Simulation summary

Calculations on Br1 H1 I1 U1 [R3m, rhombohedral] with r²SCAN+rVV10 yield a mean U Bader volume of 20.9 Å^3, a mean H Bader volume of 7.7 Å^3, a mean I Bader volume of 41.1 Å^3 and a mean Br Bader volume of 34.7 Å^3.

With r2SCAN, we obtain for Ca1 O4 Se1 [Cmce, orthorhombic] a mean Ca Bader volume of 11.7 Å^3, a mean Se Bader volume of 7.9 Å^3 and a mean O Bader volume of 15.8 Å^3.

Calculations on Pd3 Sb1 Sn2 [Cmcm, orthorhombic] with r2SCAN yield a mean Pd Bader volume of 19.3 Å^3, a mean Sn Bader volume of 20.6 Å^3 and a mean Sb Bader volume of 22.4 Å^3.

With r²SCAN+rVV10, we obtain for Br2 Pa1 Te2 [C2/m, monoclinic] a mean Pa Bader volume of 20.7 Å^3, a mean Te Bader volume of 37.4 Å^3 and a mean Br Bader volume of 33.5 Å^3.

Calculations on AgCdScBr6 [P-31c] with r²SCAN+rVV10 yield a mean Ag Bader volume of 20.3 Å^3, a mean Cd Bader volume of 16.8 Å^3, a mean Sc Bader volume of 10.4 Å^3 and a mean Br Bader volume of 34.1 Å^3.

With r2SCAN, we obtain for Ca1 Pd1 Pt2 [R-3m, rhombohedral] a mean Ca Bader volume of 13.0 Å^3, a mean Pd Bader volume of 17.9 Å^3 and a mean Pt Bader volume of 21.1 Å^3.

With r²SCAN+U, we obtain for Co1 O6 Os1 Yb2 [P-1, triclinic] a mean Yb Bader volume of 13.3 Å^3, a mean Co Bader volume of 8.7 Å^3, a mean Os Bader volume of 10.7 Å^3 and a mean O Bader volume of 11.8 Å^3.

With r2SCAN, we obtain for Au1 La2 Pt1 [Pmc21, orthorhombic] a mean La Bader volume of 22.8 Å^3, a mean Pt Bader volume of 30.2 Å^3 and a mean Au Bader volume of 29.7 Å^3.